{"compound": "tetragonal calcium nitride fluoride (Ca2NF)", "space_group": "I4_1/amd, #141", "method": "r²SCAN+U ΔSCF, scaled to measurement", "estimated energy of the first Ce³⁺ 4f–5d absorption band [eV]": 1.98}
{"compound": "tetragonal Co2 Sn1 Te1 Ti2(111) surface", "space_group": "I-42d, #122", "system": "non-spin-polarized", "method": "r2SCAN meta-GGA", "remark": "may be polar", "surface energy σ [J/m^2]": 1.94}